Calculated properties

| compound | space group | functional | remark | ΔE_mix vs. Pm Nb4Se3S3 and Pm Ta4Se3S3 [meV atom⁻¹] |
|---|---|---|---|---|
| Nb2S3Se3Ta2 | Pm | LAK | doubtful: it includes the strain energy of another functional's geometry | -9.061 |